Calculated properties

According to r²SCAN molecular dynamics, one impact of a neutral 25 eV F atom on substrate-free single-layer h-BN (incident along the normal, aimed at a point 0.1 Å from the highest B atom, on a line that passes 0.10 Å from B at the top and 1.38 Å from N at the top, slab at 0 K, at the moment of the greatest force on the projectile) (remark: one trajectory, not a mean) has a force on the projectile of 85.4 eV/Å, a distance from the projectile to the nearest B atom of 0.92 Å, a depth of the projectile (below the host's highest atom, negative above it) of -0.91 Å and a kinetic energy of the projectile of 5.30 eV.
At the r²SCAN molecular dynamics level, one impact of a neutral 50 eV Ar atom on α-cristobalite SiO$_{2}$(101) at a coverage of 4.9 F/nm² (impinging normally, impact parameters 0.67 Å (F, 0.9 Å above the top) and 1.21 Å (Si, 0.6 Å below the top), slab 0 K, at the peak-force instant for the projectile) (remark: one trajectory, not a mean) shows a force on the projectile of 45.5 eV/Å, a distance from the projectile to the nearest F atom of 1.40 Å, a depth of the projectile (below the host's highest atom, negative above it) of -1.82 Å and a kinetic energy of the projectile of 27.37 eV.
At the r²SCAN molecular dynamics level, one impact of a neutral 15 eV Ar atom on Si(100)-(2×1), with one H on each dimer atom (incident along the normal, aimed at a point 0.1 Å from the middle of the widest gap between the top atoms, on a line that passes 1.91 Å from Si 1.2 Å below the top and 0.15 Å from Si 2.5 Å below the top, slab at 0 K, at the moment of the greatest force on the projectile) (remark: one trajectory, not a mean) shows a force on the projectile of 11.4 eV/Å, a distance from the projectile to the nearest Si atom of 1.84 Å, a depth of the projectile (below the host's highest atom, negative above it) of 0.86 Å and a kinetic energy of the projectile of 2.72 eV.
According to r²SCAN molecular dynamics, one impact of a neutral 15 eV Ar atom on bare amorphous Al2O3 (incident along the normal, aimed at a point 0.1 Å from the highest atom, which is O, on a line that passes 0.10 Å from O at the top and 1.49 Å from Al 0.5 Å below the top, slab at 0 K, at the moment of the greatest force on the projectile) (remark: one trajectory, not a mean; a learned potential made the glass) has a force on the projectile of 16.1 eV/Å, a distance from the projectile to the nearest O atom of 1.78 Å and a depth of the projectile (below the host's highest atom, negative above it) of -1.54 Å.